DFT results

Calculations on tetragonal (P42/nmc) Hf0.5Zr0.5O2 with Ga on 12.5% of the cation sites and compensating vacancies on 3.12% of the O sites (clamped to the polar phase's (111) plane at -2% biaxial strain, in its own lowest orientation, one quasi-random Hf14Zr14Ga4O62 cell) with DFT (LDA) (remark: not checked against measurements; the tetragonal cell is distorted, and is tetragonal only on average) yield a tr(ε<sub>∞</sub>)/3 of 5.20.

Calculations on a Si atom (in C3H7ClSi; bonded to C and Cl, and to O and Ru of the surface) of reacted Si(nPr)Cl3 (split into C3H7ClSi (on O and Ru) and 2 × Cl (on Ru)) on Ru(0001), with a quarter layer of O in hcp hollows (2×2) (coverage 0.99 per nm²) with RPBE ΔSCF on r2SCAN+rVV10 geometries (remark: its lab check passed, but had no case like this; other products may be lower) yield a Si 2p3/2 core-electron binding energy (CEBE) from E<sub>F</sub> on a scale anchored to one measured line of 100.25 eV.

With ωB97X-D3(BJ), we obtain for gaseous InEt (name: ethylindium) an E<sub>ZPE</sub> of 1.718 eV, a harmonic wavenumber of the lowest-frequency vibration of 130 cm⁻¹ and a highest harmonic vibrational frequency of 3090 cm⁻¹.

Calculations on the CH<sub>3</sub>N(CH)CH<sub>2</sub>* → CH<sub>3</sub>N(C)CH<sub>2</sub>* + H* step on the Ni-terminated δ-Ni<sub>2</sub>Si(100) slab (axes b < a < c) with RPBE//rev-vdW-DF2 (remark: not checked against measurements) yield a reaction energy E<sub>rxn</sub>, non-interacting separate adsorbates of 0.75 eV.

With DFT-PBEsol, we obtain for the Zr adatom on the mixed Si–Zr termination of C49-phase ZrSi<sub>2</sub>(001) (without surface reconstruction) (remark: not checked against measurements; its lowest form is Zr on Si's site plus Si adatom; uses lower magnetic states in which it wasn't relaxed; this ideal face wouldn't be stable in equilibrium) a 300 °C effective formation energy referred to the bulk crystal at stoichiometry of 2.06 eV.

With r2SCAN+rVV10//rev-vdW-DF2, we obtain for CH3C(C)N(ads) → CH3CC(ads) + N(ads) on the Mo(321) surface (remark: the same calculation in rev-vdW-DF2 missed its lab check) an activation energy from the adsorbed reactant of 0.94 eV.

With DD-PBE0 on r2SCAN geometries, we obtain for an additional In atom dissolved in a-SiC:H (42% H) (in charge state +1, E<sub>F</sub> = (E<sub>VBM</sub> + E<sub>CBM</sub>)/2, averaged over the most favourable site per cell) (remark: not checked against measurements; the glass is a bond-switching model) an E<sub>sol</sub> (ref. free In atom) of -0.20 eV.

With ωB97M-V//ωB97X-D3(BJ), we obtain for the gas-phase dissociative electron attachment e⁻ + MoEt → Mo⁻ + C2H5 (remark: not checked against measurements) a thermodynamic threshold (T = 0 K) of 1.21 eV.